DFT results

r2SCAN predicts that tetragonal lanthanum nickel zinc antimonide (La$_2$Ni$_4$ZnSb$_3$) (#115) has a reflectance (450 nm) of 39 %, a reflectance (550 nm) of 46 %, a reflectance (633 nm) of 44 % and a reflectance (650 nm) of 44 %.

r²SCAN+rVV10 predicts that orthorhombic barium gallium bismuth antimonide (Ba$_2$GaBiSb) (#59) has a permittivity at 633 nm (ε1) of 6.7 and a permittivity at 633 nm (ε2) of 10.

r2SCAN predicts that monoclinic GaSrSbO$_5$ (#15) (remark: elastically unstable) has an elastic constant (C11) of 173 GPa, an elastic constant (C12) of 71.1 GPa, an elastic constant (C13) of 73.1 GPa, an elastic constant (C22) of 260 GPa, an elastic constant (C23) of 89.5 GPa and an elastic constant (C33) of 226 GPa.

r2SCAN predicts that tetragonal intermetallic Mg$_4$Rh$_3$Pt (#139) has a colour CIELAB (L*) of 82, a colour CIELAB (a*) of -1, a colour CIELAB (b*) of 6 and a colour CIELAB (C*) of 6.

r2SCAN predicts that BaCa3Ga2 (Cmmm) has an elastic constant (C11) of 30.3 GPa, an elastic constant (C12) of 18.9 GPa, an elastic constant (C13) of 27.2 GPa, an elastic constant (C22) of 38.2 GPa, an elastic constant (C23) of 11.9 GPa and an elastic constant (C33) of 33.6 GPa.

HSE06 predicts that monoclinic thallium molybdenum chloride (Tl$_3$MoCl$_7$) (#8) has a calculated least direct gap of 1.29 eV.

r2SCAN predicts that tetragonal intermetallic MnPd$_3$ (#139) (remark: metallic, and in good metals electrons carry most of the heat) has a bulk over shear modulus of 3.00, a longitudinal sound speed of 4.70 km/s, a transverse sound speed of 2.26 km/s, a mean sound speed of 2.54 km/s, a Debye temperature of 307 K and a minimum lattice thermal conductivity of 0.85 W/(m K).

r2SCAN predicts that B2 HgLa has a mean Bader basin volume (La) of 25.4 Å³ and a mean Bader basin volume (Hg) of 33.7 Å³.

r2SCAN predicts that BaAu6Si2 (P4/mmm) has an electrons per atom (filled shells, Ba 5p) of 6.0, a band centre from the Fermi level (filled shells, Ba 5p) of -14.29 eV, an electrons per atom (filled shells, Au 5d) of 9.7, a band centre from the Fermi level (filled shells, Au 5d) of -4.75 eV, an electrons per atom (filled shells, Si 3p) of 3.4 and a band centre from the Fermi level (filled shells, Si 3p) of -4.04 eV.

r2SCAN gives orthorhombic intermetallic Nb$_3$Pd (#65) a volume of 17.1 Å³ per atom.

r²SCAN shifted to the HSE06 gap + SOC gives monoclinic rubidium bismuth molybdate (#14) an onset of direct absorption at 1 per μm of 3.80 eV, a calculated onset above band gap of 0.00 eV, an onset of direct absorption at 10 per μm of 3.84 eV, a direct absorption at 589 nm of 0.00 per μm and an efficiency of an ideal solar cell 0.5 μm thick by direct absorption of 0.3 %.

r²SCAN+rVV10 predicts that orthorhombic cesium gold neptunium sulfide (CsAuNpS$_3$) (#63) has an energy above hull of 0.0 meV/atom, a cohesive energy of 4.54 eV/atom, a density of 6.84 g/cm³ and a formation energy with spin-orbit coupling of -1.404 eV/atom.

r2SCAN predicts that tetragonal intermetallic Zr$_2$Ni$_9$Zn (#123) has a calculated band gap of 0.00 eV.

r2SCAN gives tetragonal intermetallic BaAu$_2$ (#141) a plasma frequency of 3.52 eV, a rms Fermi velocity of 6.13 ×10⁵ m/s, a resistivity times mean free path of 26.0 ×10⁻¹⁶ Ω m², a lowest plasma frequency of 2.77 eV, a highest plasma frequency of 4.67 eV and a resistivity times mean free path along best axis of 14.6 ×10⁻¹⁶ Ω m².

r2SCAN predicts that hexagonal Rh$_3$Ti$_3$Ge$_2$Si (#189) has a reflectance (450 nm) of 54 %, a reflectance (550 nm) of 50 %, a reflectance (633 nm) of 51 % and a reflectance (650 nm) of 51 %.

r2SCAN gives rhombohedral intermetallic Mg$_4$Au$_2$Zn (#166) a field gradient Vzz (Zn) of -0.05 ×10²¹ V/m², a field gradient's asymmetry (Zn) of 0.00, a quadrupole coupling size (Zn) of 0.147 MHz and a highest NQR line (Zn) of 0.044 MHz.